Computed values

formula; symmetry; theory; result
Zr2Mg; I4/mmm, tetragonal; GGA-PBEsol; "frequency of the lowest Γ-point optical mode (negative values denote imaginary frequencies) 119.6 cm⁻¹; phonon-limited in-plane resistivity ρab at 300 K 23.96 micro-ohm cm; ρph(300 K) along c 35.17 micro-ohm cm; e-ph coupling constant 0.368; electron mean free path λ (300 K) 6.540 nm"
VRuIr6; P4/mmm, tetragonal; HSE; formation energy -0.27 eV atom⁻¹